Simulation summary

We ran PBEsol on WMoO6 (tungsten molybdenum oxide) in C2/m (remark: doubtful: the gap is so narrow that the bands may be inverted) and found that its average electron effective mass is 0.23 m_e.

We ran optB88-vdW on lithium niobite (LiNbO2) (+1% biaxial strain parallel to (11-20)) and found that its average electron effective mass is 1.52 m_e.

We ran LDA on a two-dimensional crystal of WMo3O12 (tungsten molybdenum oxide) and found that its average electron effective mass is 0.30 m_e.

When HZO in I4_1/a (+3% (001) biaxial strain, out-of-plane dimension fixed) is calculated with r²SCAN, the average electron effective mass is 0.89 m_e.

We ran LDA on LaYGa2O6 (lanthanum yttrium gallium oxide) in R32 and found that its average electron effective mass is 0.49 m_e.

When Y2GeSiO7 in Cm (+1% uniaxial strain along [001]) is calculated with PBEsol, the average electron effective mass is 0.47 m_e.

When a sheet of BiSBr (-0.75% biaxial strain in its plane) is calculated with PBEsol, the average electron effective mass is 0.15 m_e.

When TiCO4 in P6_3mc is calculated with PBEsol, the average electron effective mass is 2.75 m_e.

We ran PBEsol on Cu4ClI3 in Cm (at p = 1 GPa) and found that its average electron effective mass is 0.18 m_e.

When Ca2CdZnO4 in Pm is calculated with PBE, the average electron effective mass is 0.34 m_e.

We ran PBEsol on CsLiO (cesium lithium oxide) in Cmcm and found that its average electron effective mass is 0.44 m_e.

When AlB4N5 in R3m is calculated with GFN1-xTB (tight binding), the average electron effective mass is 2.51 m_e.

When SnSi2GeO8 in P1 is calculated with r2SCAN+D3(BJ)-ATM, the average electron effective mass is 0.61 m_e.

When SiGe5N8 in Pm (-3% biaxial strain parallel to (001)) is calculated with PBEsol, the average electron effective mass is 0.31 m_e.

We ran r2SCAN+rVV10 on GeSi7C8 in P3m1 (+2% axial strain along [0001] at fixed cross-section) (remark: doubtful: the result may have an error that comes from the set-up or the analysis) and found that its average electron effective mass is 0.35 m_e.

When GeSiO4 in Cmmm (at 2 GPa) is calculated with PBE, the average electron effective mass is 0.33 m_e.

We ran r²SCAN on CdSn5O6 (cadmium tin oxide) in Cmm2 (remark: doubtful: the gap is so narrow that the bands may be inverted) and found that its average electron effective mass is 0.61 m_e.

When SnSi2C3 in I-4m2 is calculated with PBE, the average electron effective mass is 0.30 m_e.

We ran PBEsol on Ba4PbO5 (barium lead oxide) in I4/mmm and found that its average electron effective mass is 0.28 m_e.

When ZrSiC2 in P3m1 is calculated with LAK (remark: doubtful), the average electron effective mass is 1.23 m_e.

We ran PBEsol on TlY2CuS4 (thallium yttrium copper sulfide) in Cmcm and found that its average electron effective mass is 0.58 m_e.

When Mg2Cd4Se3Te3 in P3m1 is calculated with r²SCAN (remark: doubtful: the differences between the cells may be largely numerical noise or rounding), the average electron effective mass is 0.15 m_e.

We ran PBE on BaSrZrSnO6 in Pmmm and found that its average electron effective mass is 0.39 m_e.

We ran GLLB-SC on SiGe3O8 in C2 (-2% uniaxial strain along [010]) and found that its average electron effective mass is 0.56 m_e.